Computed values

PbZr4S8 [R-3m, #166]; r2SCAN meta-GGA; density: 4.21 g/cc; energy relative to the most stable decomposition products: 23 meV/atom; cohesion energy: 5.40 eV atom⁻¹; DOS at EF: 0.41 per eV per atom
Rb16Li7CuAl8H48 [C2/m]; r2SCANh; calculated bandgap energy: 2.62 eV
KCuO [Cmcm, #63]; r2SCAN meta-GGA; enthalpy of formation: -1.08 eV atom⁻¹
Zn2HfO4 [P4_122, #91], neutral O vacancy defect, in the oxygen-rich limit; r2SCAN meta-GGA; E_form: 4.93 eV
Ti7SiO16 [Pc, #7]; r2SCAN meta-GGA; mean atomic volume: 9.9 Å³/atom
ordered In0.5Ga0.5Te [I4/mcm, #140]; GGA-PBEsol; net magnetic moment μ: 0.00 Bohr magnetons per atom
KLi2PTe4 [I-42m]; r2SCAN+rVV10; net magnetic moment μ: 0.00 Bohr magnetons per atom
Hf2Au [I4/mmm], (107) surface; r2SCAN meta-GGA; vacuum work function: 3.97 eV